Calculations on a sheet of MoTlOCl4 in C2, #5 (1 monolayer) with DFT-HSE06 yield a calculated band-gap energy of 2.05 eV.
With BLYP, we obtain for LaPdGeN in P4/nmm, #129 a density of states N(E) averaged over approximately EF ± 0.4 eV of 0.397 states/eV per atom.
Calculations on a (001) film of HfTi2Sb (around 8 Å in thickness, indices relative to the ordered structure's axes, outermost Ti exchanged for Nb) with DFT-HSE06 yield a calculated band-gap energy of 0.00 eV.
With DFT-HSE06, we obtain for CuAuAl2Se4 in I-4 a formation energy of -0.71 eV atom⁻¹.
Calculations on BaPdS2(110) surface in Cmcm, #63 (thickness t = 11.3 Å) with SevenNet-0+D3(BJ) (machine-learned potential) yield a surface formation energy of 0.51 J m-2.
Calculations on the (010) surface of Ga3Al2PAs4 in Cm (8.0 Å film) with PET-MAD-S 1.6 (machine-learned potential) yield a surface formation energy of 0.77 J m-2.
With GAM, we obtain for RhTeS2 in R-3m, #166 a density of states N(E) averaged over approximately EF ± 0.2 eV of 0.328 states/eV per atom and an average band velocity magnitude at EF of 5.733 10⁵ m/s.
Calculations on neutral magnesium on the indium site in Ca3Mg3In2 in P-62m, #189 (relative to the pure elements, supercell of 24 atoms) with MS0 (remark: doubtful: it includes the strain energy of another functional's geometry) yield a defect formation enthalpy ΔHf of 0.95 eV.
Calculations on neutral palladium on the iridium site in IrPt4Pd3 in C2/m, #12 (supercell size: 32 atoms) with rev-vdW-DF2 yield a density of states N(E) averaged over approximately EF ± 0.4 eV of 1.520 states/eV per atom.
With DFT-HSE06, we obtain for MgTa2N4 in Cmcm, #63 a calculated widest gap in the density of states around EF of 1.333 eV and a calculated energy gap between occupied and unoccupied states of 1.333 eV.
With DFT-r2SCAN, we obtain for a substitutional lithium impurity at the magnesium site in CaMgCu in P21/c, #14 (1 in every 8 substituted) a unit cell dimension a of 6.506 Å, a b lattice parameter of 5.700 Å, a lattice constant c of 7.941 Å, an average nearest-neighbor distance at the 3-coordinate dopant site of 2.801 Å and a relative variation of the volume per atom of -0.397 %.
With TM, we obtain for the (0001) surface of Sn2Se3 in R-3c (6.5 Å film) a surface formation energy of 0.14 J m-2.
With DFT-PBEsol, we obtain for FeCo3(11-20) surface in R-3m, #166 (thickness t = 6.2 Å) a magnetic moment of 1.95 μ_B/atom.
With DFT-r2SCAN, we obtain for MnNi4Si5Ge in Cm, #8 a density of states N(E) averaged over approximately EF ± 0.4 eV of 0.342 states/eV per atom, a degree of spin polarisation around EF of -10.51 %, a maximum local spin moment of 4.023 Bohr magnetons and an energy relative to the composition-weighted average of MnNi4Ge6 and MnNi4Si6 in their I-42m forms of 4.503 meV/atom.
Calculations on a sheet of SnPt3S2Se6 in Pm, #6 (2L) with r²SCAN+D3(BJ) (remark: doubtful) yield an electron affinity χ of 4.97 eV.
With DFT-PBEsol, we obtain for a substitutional arsenic impurity at the tellurium site (next to 1 Cd, 2 Mg and 1 Zn) in MgCdZn2Te4 in Pm, #6 (with 6.25% arsenic) (remark: doubtful) a net magnetic moment of the simulation cell (spin only) of 0.272 Bohr magnetons and a maximum local spin moment of 0.050 Bohr magnetons.